Computed values

| Crystal | Case | Method | Remark | Enthalpy relative to the separated reactants at 298 K [kJ mol⁻¹] |
|---|---|---|---|---|
| reactant complex of the gas-phase abstraction Ru(C6H6)(chd) + Br → Ru(cyclo[CH2CHCHCHCHCH])(C6H6) + HBr | doublet; chd: 1,3-cyclohexadiene | PW6B95-D3(BJ)//ωB97X-D3(BJ) | not checked against measurements | -121.6 |
| reactant complex of the gas-phase ligand exchange Sc(Me-amd)Cp2 + BH3 → ScHCp2 + BH2N(C(CH3)(NCH3))(CH3) | singlet; Me-amd: N,N'-dimethylacetamidinate | ωB97M-V//ωB97X-D3(BJ) | not checked against measurements | -104.4 |
| the reactant complex of the gas-phase abstraction Mo((CH3)3CN)2Cl2 + CH3 → Mo(CH3C(CH2)(CH3)N)((CH3)3CN)Cl2 + CH4 | doublet | PW6B95-D3(BJ)//ωB97X-D3(BJ) | not checked against measurements | -8.6 |
| the reactant complex of the gas-phase oxidative addition Rh(hfac)(CO) + CH3CH2I → Rh(C2H5)(hfac)I(CO) | singlet; hfac: hexafluoroacetylacetonate | PBE0-D3(BJ)//ωB97X-D3(BJ) | not checked against measurements | -136.0 |
| reactant complex of the gas-phase ligand exchange WH2Cp2 + Al(C2H5)3 → WH(C2H5)Cp2 + AlH(C2H5)2 | singlet state | PW6B95-D3(BJ)//ωB97X-D3(BJ) | not checked against measurements | -90.3 |
| reactant complex of the gas-phase abstraction Ru(cymene)(chd) + OH → Ru(cyclo[C(CH(CH2)(CH3))CHCHC(CH3)CHCH])(chd) + H2O | doublet; chd: 1,3-cyclohexadiene, cymene: p-cymene | PW6B95-D3(BJ)//ωB97X-D3(BJ) | not checked against measurements | -124.9 |
| product complex of the gas-phase Cl/acac exchange between Pt(acac)2 and BCl3, giving Pt(acac)Cl + BCl2OC(CH3)(CHC(CH3)(O)) | singlet; acac: acetylacetonate | PBE0-D3(BJ)//ωB97X-D3(BJ) | not checked against measurements | -137.0 |
| product complex for the gas-phase silylation reaction Al(CH3)2Cl + Si2Cl6 → Al(SiCl3)(CH3)2 + SiCl4 | singlet state | PW6B95-D3(BJ)//ωB97X-D3(BJ) | not checked against measurements | 31.1 |